Calculated properties

1. rhombohedral Zn4Al (R-3m), (0001) facet: r2SCAN meta-GGA ΔE_ads of undissociated CO2 at the r²SCAN level -0.07 eV